Computed values

We ran r2SCAN meta-GGA on Sb substituting for Cd in CdCr2S4 [I41/amd] (1 in 4) and found that its lattice constant a is 7.338 Å, its lattice constant c is 10.32 Å, its mean distance from the doped site to its 4 nearest neighbours is 2.585 Å and its change in volume per atom is 2.166 %.
When CaFeNiSi₂ [I-4m2] is calculated with r2SCAN meta-GGA, the lattice constant a is 3.884 Å, the lattice constant c is 9.925 Å, the density is 4.676 g/cm³, the mean distance to the nearest neighbour is 2.424 Å and the shortest distance between two atoms is 2.270 Å.
When Sb_{Mo} (next to 4 S and 2 Se) in MoVS₃Se [P1] (1 out of 4) is calculated with r²SCAN+D3(BJ), the lattice constant a is 3.265 Å, the lattice constant b is 5.668 Å, the lattice constant c is 12.65 Å, the mean distance from the doped site to its 6 nearest neighbours is 2.586 Å and the change in volume per atom is 4.195 %.
When Ag_{Ca} in BaCa₂MgSi₂O₈ [P-3] (1 out of 6) is calculated with r2SCAN meta-GGA, the lattice constant a is 5.424 Å, the lattice constant c is 6.801 Å, the mean distance from the doped site to its 4 nearest neighbours is 2.314 Å and the change in volume per atom is -0.027 %.